{"formula": "cubic NaF(100)/triclinic HfZrO4(001) [baddeleyite (001)]", "xc": "r2SCAN+rVV10 with HSE06 band edges", "valence offset (film less substrate) [eV]": -2.42, "conduction offset (film less substrate) [eV]": 1.04}
{"formula": "P3221 SiO2(01-11) on P21/c La2SiO5(010)", "xc": "r2SCAN+rVV10 with HSE06 band edges", "valence offset (film less substrate) [eV]": -0.922, "conduction offset (film less substrate) [eV]": 0.700}
{"formula": "orthorhombic Sb2Se3(100)/cubic MgSe(100)", "xc": "r2SCAN+rVV10 with HSE06 band edges", "valence offset (film less substrate) [eV]": 0.0749, "conduction offset (film less substrate) [eV]": -1.12}
{"formula": "cubic KMgF3(110)/rhombohedral CuAlO2(01-12)", "xc": "r2SCAN+rVV10 with HSE06 band edges", "valence offset (film less substrate) [eV]": -5.54, "conduction offset (film less substrate) [eV]": 0.763}
{"formula": "cubic Li2S(110)/rhombohedral LaCuO2(01-12)", "xc": "r2SCAN+rVV10 with HSE06 band edges", "valence offset (film less substrate) [eV]": -0.532, "conduction offset (film less substrate) [eV]": -0.0238}
{"formula": "cubic NaBr(100)/hexagonal CaAgAs(10-10)", "xc": "r2SCAN+rVV10 with HSE06 band edges", "valence offset (film less substrate) [eV]": -4.58}
{"formula": "cubic Cs2ZrCl6(100)/cubic Cs2TeCl6(100), fit 3", "xc": "r2SCAN+rVV10 with HSE06 band edges", "valence offset (film less substrate) [eV]": -1.17, "conduction offset (film less substrate) [eV]": 0.568}
{"formula": "Fm-3m LiBr(100) on Fm-3m LiI(100)", "xc": "r2SCAN+rVV10 with HSE06 band edges", "valence offset (film less substrate) [eV]": -1.37, "conduction offset (film less substrate) [eV]": -0.202}
{"formula": "cubic PbF2(111)/InSe(0001) [P6_3/mmc]", "xc": "r2SCAN+rVV10 with HSE06 band edges", "valence offset (film less substrate) [eV]": -2.05, "conduction offset (film less substrate) [eV]": 2.26}
{"formula": "TiO2(110) [P4_2/mnm]/cubic CdS(110)", "xc": "r2SCAN+rVV10 with HSE06 band edges", "valence offset (film less substrate) [eV]": -1.98, "conduction offset (film less substrate) [eV]": -0.717}
{"formula": "tetragonal CuAlTe2(110)/cubic CuI(110)", "xc": "r2SCAN+rVV10 with HSE06 band edges", "valence offset (film less substrate) [eV]": 0.439, "conduction offset (film less substrate) [eV]": -0.00546}
{"formula": "F-43m ZnS(100) on P41212 SiO2(001)", "xc": "r2SCAN+rVV10 with HSE06 band edges", "valence offset (film less substrate) [eV]": 1.92, "conduction offset (film less substrate) [eV]": -2.24, "experiment": "the interface of SiO2 with ZnS: valence band offset 2.8 eV (ZnS's edge is the higher, (111) face)"}
{"formula": "cubic LiF(100)/hexagonal LiO(10-10)", "xc": "r2SCAN+rVV10 with HSE06 band edges", "valence offset (film less substrate) [eV]": -4.41, "conduction offset (film less substrate) [eV]": 3.08}
{"formula": "Fm-3m CsF(100) on I4/mmm BaO2(001)", "xc": "r2SCAN+rVV10 with HSE06 band edges", "valence offset (film less substrate) [eV]": -1.99, "conduction offset (film less substrate) [eV]": 1.50}
{"formula": "Fm-3m Na2S(111) on I41/a SrAu2O4(100), fit 2", "xc": "r2SCAN+rVV10 with HSE06 band edges", "valence offset (film less substrate) [eV]": 0.776, "conduction offset (film less substrate) [eV]": 1.23}
{"formula": "Fd-3m Si(110) on R-3 Y6WO12(10-11), fit 3", "xc": "r2SCAN+rVV10 with HSE06 band edges", "valence offset (film less substrate) [eV]": 3.78, "conduction offset (film less substrate) [eV]": 0.478}
{"formula": "C2/m SrBi2O4(100) on I-42d CuInSe2(101)", "xc": "r2SCAN+rVV10 with HSE06 band edges", "valence offset (film less substrate) [eV]": -1.16, "conduction offset (film less substrate) [eV]": 1.63}
{"formula": "cubic Sc4C3(110)/cubic BeSe(110)", "xc": "r2SCAN+rVV10 with HSE06 band edges", "valence offset (film less substrate) [eV]": 1.87, "conduction offset (film less substrate) [eV]": -0.501}
{"formula": "tetragonal PbF4(001)/cubic MgO(100)", "xc": "r2SCAN+rVV10 with HSE06 band edges", "valence offset (film less substrate) [eV]": -2.93, "conduction offset (film less substrate) [eV]": -5.87}
{"formula": "cubic NaBr(100)/cubic CsF(100), fit 2", "xc": "r2SCAN+rVV10 with HSE06 band edges", "valence offset (film less substrate) [eV]": 0.658, "conduction offset (film less substrate) [eV]": -1.35}
{"formula": "cubic Rb2O(111)/hexagonal Na3P(0001)", "xc": "r2SCAN+rVV10 with HSE06 band edges", "valence offset (film less substrate) [eV]": -1.44, "conduction offset (film less substrate) [eV]": 0.146}
{"formula": "cubic C(110)/SiC(110) [F-43m]", "xc": "r2SCAN+rVV10 with HSE06 band edges", "valence offset (film less substrate) [eV]": 1.04, "conduction offset (film less substrate) [eV]": 4.12, "experiment": "C on SiC (4H): Schottky barrier for holes 2.7 eV (graphite multilayer contact, solid state graphitization), Schottky barrier for electrons 0.36 eV (1-8 ML graphene contact, Si sublimation)"}
{"formula": "trigonal MgCl2(0001)/orthorhombic GeS(100)", "xc": "r2SCAN+rVV10 with HSE06 band edges", "valence offset (film less substrate) [eV]": -3.89, "conduction offset (film less substrate) [eV]": 1.42}
{"formula": "cubic CaO(100)/trigonal CaMg2N2(10-11)", "xc": "r2SCAN+rVV10 with HSE06 band edges", "valence offset (film less substrate) [eV]": -1.91, "conduction offset (film less substrate) [eV]": 0.0935}
{"formula": "tetragonal Ba2SnO4(001)/cubic MgO(100)", "xc": "r2SCAN+rVV10 with HSE06 band edges", "valence offset (film less substrate) [eV]": -0.330, "conduction offset (film less substrate) [eV]": -2.60}
{"formula": "cubic SrF2(111)/trigonal Ac2O3(0001)", "xc": "r2SCAN+rVV10 with HSE06 band edges", "valence offset (film less substrate) [eV]": -3.25, "conduction offset (film less substrate) [eV]": 0.935}
{"formula": "Fm-3m BaF2(111) on I41/a CaWO4(112), fit 2", "xc": "r2SCAN+rVV10 with HSE06 band edges", "valence offset (film less substrate) [eV]": -1.46, "conduction offset (film less substrate) [eV]": 1.80}
{"formula": "F-43m GaP(111)B on P-3m1 HfSe2(0001)", "xc": "r2SCAN+rVV10 with HSE06 band edges", "valence offset (film less substrate) [eV]": 0.630, "conduction offset (film less substrate) [eV]": 1.84}
{"formula": "cubic BAs(110)/trigonal Mg3Sb2(10-11)", "xc": "r2SCAN+rVV10 with HSE06 band edges", "valence offset (film less substrate) [eV]": -0.340, "conduction offset (film less substrate) [eV]": 0.897}
{"formula": "cubic Ar(111)/cubic CaTe(100)", "xc": "r2SCAN+rVV10 with HSE06 band edges", "valence offset (film less substrate) [eV]": -6.33, "conduction offset (film less substrate) [eV]": 2.06}
{"formula": "cubic ZnS(110)/cubic BAs(110)", "xc": "r2SCAN+rVV10 with HSE06 band edges", "valence offset (film less substrate) [eV]": -1.63, "conduction offset (film less substrate) [eV]": 0.0161}
{"formula": "cubic SrF2(110)/orthorhombic Sr2SnS4(010)", "xc": "r2SCAN+rVV10 with HSE06 band edges", "valence offset (film less substrate) [eV]": -3.75, "conduction offset (film less substrate) [eV]": 1.73}